Calculated properties

With PySCF (B3LYP, small basis), we obtain for HF in the presence of trifluoroacetic acid (TFA) at 210 °C and 15000 Pa (remark: the pressure is the additive's, beside 1,000 Pa of HF) a nitride-surface TS energy for the helper-assisted pathway of -0.44 eV, an additive's share of the nitride etching rate of 0.99, an E_TS (additive-assisted, on oxide) of 0.11 eV and a log10 of the nitride selectivity of 3.98.